Computed values

With PBEsol, we obtain for MgGa2O4 [Cmcm] a CBM effective mass of 0.26 m_0. Calculations on AlB4N5 [#44] with r2SCAN (remark: doubtful) yield a CBM effective mass of 0.40 m_0. Calculations on Y4GaAs5 [Imm2] with HISS+SOC yield a CBM effective mass of 1.17 m_0. With r²SCAN+SOC, we obtain for Rb3Ag3Sb2 [#166] a CBM effective mass of 0.34 m_0. With LDA, we obtain for MgIn2Se2Te2 [#1] a CBM effective mass of 0.11 m_0. With AM05, we obtain for PbMg2SeTe2 [Cm] a CBM effective mass of 0.62 m_0. Calculations on Al3GaTeSe2S [#6] with r²SCAN+D3(BJ) (remark: doubtful) yield a CBM effective mass of 0.43 m_0. Calculations on Sr2TiO4 [Pbam] with LDA yield a CBM effective mass of 1.54 m_0. Calculations on CsLiAgCl2I [P21] with r2SCAN yield a CBM effective mass of 0.43 m_0. With MS-PBEl, we obtain for Cs2PbCl4Br2 [#139] a CBM effective mass of 0.72 m_0. Calculations on ilmenite-type calcium metaplumbate with HSE06 yield a CBM effective mass of 0.38 m_0. With SCAN+rVV10, we obtain for Rb2BaSrI6 [R3] a CBM effective mass of 0.36 m_0.